{"compound": "Ru₃BeO", "space_group": "P3m1, No. 156", "system": "nonmagnetic calculation", "method": "r2SCAN", "formation energy [eV per atom]": -1.13}
{"compound": "Ge₂AsP", "space_group": "P6₃mc, No. 186", "method": "HSE06", "formation energy [eV per atom]": -0.02}
{"compound": "Nb₅MoC₆", "space_group": "Cmcm, No. 63", "method": "LDA", "computed band gap [eV]": 0.00}
{"compound": "Zr₆CuAu₂", "space_group": "I4/mmm, No. 139", "method": "r2SCAN", "volume [Å³ per atom]": 20.5}
{"compound": "CdZnO₂", "space_group": "R3̄m, No. 166", "system": "(101̄7) face", "method": "r2SCAN", "surface energy [J/m²]": 0.97}
{"compound": "Tl₂In₂SeS₃", "space_group": "C2/c, No. 15", "method": "r²SCAN+rVV10", "density [g/cm³]": 6.04, "energy above competing phases [meV/atom]": 34, "cohesive energy [eV/atom]": 3.39}
{"compound": "KSbO2", "space_group": "C2/c", "method": "r²SCAN+rVV10", "density [g/cm³]": 4.43, "energy above competing phases [meV/atom]": -36, "cohesive energy [eV/atom]": 4.03}
{"compound": "HgScHf₂N₂", "space_group": "P3̄m1, No. 164", "method": "r2SCAN", "density [g/cm³]": 11.79, "cohesive energy [eV/atom]": 5.90, "states at Fermi level [per eV per atom]": 0.32}
{"compound": "W₂Si", "space_group": "P4/nmm, No. 129", "method": "vdW-DF-cx", "magnetic moment [μB per atom]": 0.00}
{"compound": "Sc₂Os", "space_group": "I4/mcm, No. 140", "system": "(312) face", "method": "r2SCAN", "work function [eV]": 3.61}
{"compound": "Bi₂Mg₁₄Th₂O₂₁", "space_group": "C2/m, No. 12", "method": "r²SCAN+U", "formation energy [eV per atom]": -2.97}
{"compound": "Li₇Cu(SO₄)₄·4H₂O", "space_group": "P1, No. 1", "method": "r2SCAN", "formation energy [eV per atom]": -1.65}
{"compound": "BiGeBO₅", "space_group": "P3₁, No. 144", "method": "r2SCAN", "magnetic moment [μB per atom]": 0.00}
{"compound": "BaCaZn₂Ga₂O₇", "space_group": "Pc, No. 7", "method": "HSE06", "computed least direct gap [eV]": 3.58}
{"compound": "HfPt₅Zn", "space_group": "P4/mmm, No. 123", "method": "r2SCAN", "magnetic moment [μB per atom]": 0.00}
{"compound": "Mn₂Fe₇Si₃", "space_group": "P3m1, No. 156", "method": "r2SCAN", "density [g/cm³]": 7.20, "energy above competing phases [meV/atom]": 59, "cohesive energy [eV/atom]": 4.62, "states at Fermi level [per eV per atom]": 0.54}
{"compound": "Ta₃S₂", "space_group": "Aem2, No. 39", "method": "r2SCAN", "formation energy [eV per atom]": -0.88}
{"compound": "MgInO(PO4)", "space_group": "Pnnm", "method": "HSE06", "computed least direct gap [eV]": 4.53, "computed band gap with spin-orbit coupling [eV]": 4.38}
{"compound": "Mg₂MnGeO₆", "space_group": "R3, No. 146", "method": "r²SCAN+U", "shear modulus [GPa]": 106, "Young's modulus [GPa]": 267}
{"compound": "AcSCl", "space_group": "Pbca", "system": "(010) surface", "method": "r²SCAN+rVV10", "ionization energy [eV]": 6.20}
{"compound": "Cu₃Nb₇O₁₉", "space_group": "P6₃/m, No. 176", "system": "(101̄2) face", "method": "r2SCAN", "remark": "perhaps lowered by a distortion", "surface energy [J/m²]": 1.06}
{"compound": "CsCuS", "space_group": "Pnma, No. 62", "method": "r²SCAN+rVV10", "density [g/cm³]": 4.71, "energy above competing phases [meV/atom]": 29, "cohesive energy [eV/atom]": 3.52}
{"compound": "Ir23Ge3O3", "space_group": "P-1", "method": "r2SCAN", "formation energy [eV per atom]": -0.22}
{"compound": "Mg3B2N4", "space_group": "I213", "system": "Li on Mg's site", "method": "the study of a defect (r²SCAN, against HSE06's band edges, with one trapped carrier's self-interaction removed)", "dopant's formation energy in mid-gap [eV]": 1.94}
{"compound": "Mo3(OH)I5", "space_group": "C2/c", "system": "(100) surface", "method": "r2SCAN", "remark": "may be polar", "surface energy [J/m²]": 0.42}
{"compound": "Zr₂BeB₃", "space_group": "R3̄, No. 148", "method": "r2SCAN", "bulk modulus [GPa]": 207}
{"compound": "KY₂AgO₄", "space_group": "P3̄m1, No. 164", "method": "r2SCAN", "electron mass in the lightest direction [mₑ]": 0.96, "electron mass in the heaviest direction [mₑ]": 1.50, "electrons' distance to the next band at their edge [eV]": 1.68, "electrons' least distance to the next band, among the states near their edge [eV]": 1.25, "distance from the electrons' edge to the other spin's [eV]": 0.00, "hole mass in the lightest direction [mₑ]": 2.25}
{"compound": "InTeS", "space_group": "P21/c", "method": "r²SCAN+rVV10", "shear modulus [GPa]": 16, "Young's modulus [GPa]": 41}
{"compound": "LiPt2Al", "space_group": "Fm-3m", "method": "r2SCAN", "formation energy [eV per atom]": -0.99}
{"compound": "Zr3In2N2", "space_group": "R-3m", "method": "r2SCAN", "density [g/cm³]": 7.45, "energy above competing phases [meV/atom]": 103, "cohesive energy [eV/atom]": 5.68, "states at Fermi level [per eV per atom]": 0.63}
{"compound": "Y₂Co₃NiSi₄", "space_group": "P4̄m2, No. 115", "system": "(001) face, slab: large", "method": "RPBE", "adsorption energy of H by RPBE [eV]": -0.20, "adsorption energy of N by RPBE [eV]": -1.13, "adsorption energy of H less that of N by RPBE [eV]": 0.93}
{"compound": "Ca₆NiAu₅", "space_group": "P4/mmm, No. 123", "method": "r2SCAN", "shear modulus [GPa]": 24, "Young's modulus [GPa]": 62}